(100) Ra3SnSi3Se surface in Cc / r2SCAN+rVV10 / surface energy: 0.52 J m-2
(201) Zn3GeTe5 surface in P1 / r2SCAN+rVV10 (remark: may be polar) / surface energy: 0.50 J m-2
(10-10) Ta36TlSi17C18 surface in P-6m2 / DFT (r2SCAN) / surface energy: 1.95 J m-2
YSc7V7O28(NO4) in Fmm2, (100) slab / DFT (r2SCAN) / surface energy: 0.59 J m-2
(001) Mg23Cd7AuGaO32 surface in Cm / DFT (r2SCAN) (remark: may be polar) / surface energy: 1.55 J m-2
Fe2TaGa in Fm-3m, (210) surface, no spin / r2SCAN+rVV10 / surface energy: 3.67 J m-2
strontium copper protactinium oxide (Sr2CuPaO6) in P21/c, (101) slab / DFT (r2SCAN) / surface energy: 1.17 J m-2
titanium aluminum lead nitride (Ti8Al2Pb3N4) in Pm, (001) slab / DFT (r2SCAN) / surface energy: 0.03 J m-2
(150) intermetallic AcAl3 surface in Cmcm / DFT (r2SCAN) / surface energy: 0.99 J m-2
(001) K3Sr2Ca2Bi3F20 surface in I41/amd, same orientation, cut at a different position / DFT (r2SCAN) (remark: may be polar) / surface energy: 2.43 J m-2
(001) SrCaYBiO6 surface in P-1 / DFT (r2SCAN) / surface energy: 1.11 J m-2
ruthenium aluminum silicide (Ru2AlSi2) in P4/mmm, (103) slab / DFT (r2SCAN) / surface energy: 2.06 J m-2
lead rhodium sulfide (Pb15RhS32) in P1, (011) slab / DFT (r2SCAN) / surface energy: 0.32 J m-2
(010) wolframite-type MgMoO4 surface / DFT (r2SCAN) / surface energy: 0.58 J m-2
Hf3N4 in Pnma, (001) surface / DFT (r2SCAN) / surface energy: 1.53 J m-2
tantalum iridium aluminum antimonide (Ta3Ir4Al2Sb3) in Fmm2, (100) slab / r2SCAN+rVV10 (remark: may be polar) / surface energy: 2.12 J m-2